Calculated properties

According to HSE06, the (100) surface of α-TeO2 in P41212 (9.7 Å film) has a CBM depth below vacuum of 2.4 eV. According to MS1, an ultrathin sheet of Sc₂Bi₂Sb₂Te₉ has a CBM depth below vacuum of 4.2 eV. According to PBEsol+D3(BJ), a Cs₂BaCd₂Te₄(010) slab in C2/m, monoclinic (film thickness 9.4 Å) has a CBM depth below vacuum of 2.4 eV. According to HSE06, the (11-20) surface of SrMgZn2Si2 in P-3m1 (4.2 Å film) has a CBM depth below vacuum of 3.5 eV.